First-principles data

HSE predicts that a Li atom occupying a Cu lattice site (8-fold site) in orthorhombic Ca2MgCu3Sn4 [C222] (substitution level 1/9) has a substitution energy E_sub of -0.5 eV. GGA-PBEsol gives orthorhombic TiSi [Cmcm] a near-Fermi-level density of states (DOS, window half-width ≈ 0.2 eV) of 0.376 states/eV per atom and an average v_F of 3.369 10⁵ m/s. r²SCAN predicts that hexagonal ScPd2Ga(11-20) [P6_3/mmc] (10.6 Å thick) has a γ_surf of 1.4 J/m^2. HSE gives a neutral Rh vacancy in hexagonal Rh6BSn4 [P6_3/mmc] (44-atom simulation cell) a near-Fermi-level density of states (DOS, window half-width ≈ 0.4 eV) of 0.210 states/eV per atom. vdW-DF predicts that a Pb atom occupying a Li lattice site (site 1 of 2) in wurtz-kesterite Li2ZnSnSe4 (substitution level 1/8) has a net magnetic moment of the simulation cell (spin only) of 0.933 μ_B and a largest local spin magnetic moment μ_spin of 0.169 μ_B. HSE06+D3 predicts that a sheet of Re2STe3 [P-1] (1 layer) has an energy of cleavage of 0.3 J/m^2. PBEsol+D3 predicts that orthorhombic MgCd2SSe2(010) [Cmc2_1] (10.9 Å thick) (remark: doubtful: it includes the strain energy of another functional's geometry) has a γ_surf of 0.5 J/m^2. SevenNet-0 (machine-learned potential) predicts that a neutral Pb vacancy (site 5 of 5) in orthorhombic Pb5CdSe3Te3 [Pmm2] (24 atoms per supercell, pure elements as reference) has a formation energy of 1.0 eV. BEEF-vdW gives an As atom occupying a S lattice site (site 2 of 3) in monoclinic NbW2S3Te3 [Cm] (substitution level 1/9) a near-Fermi-level density of states (DOS, window half-width ≈ 0.4 eV) of 0.358 states/eV per atom. DFT-LDA predicts that orthorhombic Cu2ZnGeS2Se2 [Fmm2] has a theoretical HOMO-LUMO gap of 0.039 eV. GGA-PBEsol gives the (110) surface of Zr4In2N [I41/amd] (7.8 Å film) an E_vac − E_F of 3.6 eV. PET-OMAD-S (machine-learned potential) gives a neutral Pd vacancy (next to 8 Mg and 6 Pd) in tetragonal Mg2ScPd3 [P4/mmm] (48 atoms per supercell, pure elements as reference) a formation energy of 1.4 eV. SCAN+rVV10 predicts that tetragonal TiCoPtGa [I-4m2] has a near-Fermi-level density of states (DOS, window half-width ≈ 0.2 eV) of 0.228 states/eV per atom and an average v_F of 3.025 10⁵ m/s. r²SCAN predicts that a Cd atom occupying a Pt lattice site in hexagonal Pt2Si3 [P6_3/mmc] (substitution level 1/12) has a substitution energy E_sub of 3.4 eV. HISS predicts that trigonal Sr3Cu2Zn2As4 [P-3m1] has a near-Fermi-level density of states (DOS, window half-width ≈ 0.4 eV) of 0.006 states/eV per atom. GGA-PBEsol predicts that a Ta atom occupying a vanadium lattice site in a sheet of HfZrVS6 (substitution level 1/4) has a lattice constant a of 6.065 Å, a thickness between the outermost atoms of 2.918 Å, a ⟨d_NN⟩ (dopant site, 6-fold coordination) of 2.445 Å and an areal strain based on area per atom of 1.000 %. r²SCAN gives orthorhombic GeSi5(010) [Pmn2_1] (d_slab = 11.6 Å, hydrogen termination) a surface formation energy with respect to the bulk and H2 molecules of 0.232 J/m^2. r²SCAN predicts that trigonal CoNiCu2 [P3m1] has a lattice constant a of 2.486 Å and a c lattice constant of 16.43 Å. GGA-PBEsol gives a neutral Mg vacancy (12-fold site) in Mg3Sc4Cu [P4/mmm] (32-atom cell, from the pure elements) a formation energy of 1.8 eV. optPBE-vdW gives monoclinic Hf2CoNi6(001) [C2/m] (11.9 Å thick) a near-Fermi-level density of states (DOS, window half-width ≈ 0.2 eV) of 1.108 states/eV per atom, a spin polarisation of the electronic states near the Fermi level of -23.36 % and a largest local spin magnetic moment μ_spin of 0.740 μ_B. GGA-PBEsol predicts that a (100)-oriented slab of CaBi2F8 (approximately 8 Å thick, indexed in the unit cell of the ordered structure) has an EA of 4.0 eV. TM gives a neutral Ca vacancy (6-fold site) in rhombohedral Ca2Rh3AgO8 [R3m] (56 atoms per supercell, pure elements as reference) (remark: doubtful: it includes the strain energy of another functional's geometry) a formation energy of 6.9 eV. GGA-PBEsol gives orthorhombic CaAuZn2 [Cmcm] (remark: without LO-TO splitting) a highest Γ-point phonon frequency of 213 1/cm. HSE03 gives tetragonal Zr2Ag3 [I4/mmm] a near-Fermi-level density of states (DOS, window half-width ≈ 0.2 eV) of 0.448 states/eV per atom.